DFT results

formula & symmetry & functional & result \\
\hline
TiSSe & C2/m & r²SCAN+rVV10 & DOS within ~0.2 eV of E_F 0.107 states/eV per atom \\
NiTi₃ & R3̄m & DFT (LDA) & DOS within ~0.2 eV of E_F 1.299 states/eV per atom; average electron speed at the Fermi level 2.377 10⁵ m/s \\